When a free-standing (011) film of 8 cation layers cut from polar orthorhombic (Pca21) HfO2 (polar axis c, with 3 H2O taken up on each face and 1 × (H⁺ taken off on the positive face and H⁺ added on the negative face) per 37 Å² cell) is calculated with r2SCAN+rVV10 (remark: not checked against measurements; the bare film is only metastable; some molecules are loosely bound and turn easily; sensitive to the arrangement of H), the IP − IP_bare (each from the bulk valence band edge and averaged over both faces) is 0.24 eV.